ZnGaSn [Fmmm] by PET-OMat-S (machine-learned potential) (remark: doubtful: it relaxed to a cell whose proportions differ from the given one's by over 8%) → volume 21.3 Å3/atom
TiHf2Zr3Ge2Si [#38] by rMS-RPBEl → volume 19.1 Å3/atom
Cu2HfSc2 [#164] by TM → volume 19.0 Å3/atom
AlInP2 [#115], +1% (001) biaxial strain by GFN1-xTB (tight binding) → volume 23.9 Å3/atom